Calculated properties

DD-PBE0 on HSE06 geometries gives As on N's site next to Mg on Ga's site in wurtzite GaN (P63mc) (charge 0, spin 1/2, about C3v symmetry, nucleus: Ga with 3 N at 1.92 to 1.94 Å and 1 As at 2.29 Å, 2.29 Å from the atom with the most spin, mean of 3 alike) (remark: the isotropic part lacks core polarization) a ⁶⁹Ga isotropic hyperfine coupling of -35.8 MHz and a b(⁶⁹Ga) (axial hf term, A∥ = a + 2b) of 4.85 MHz.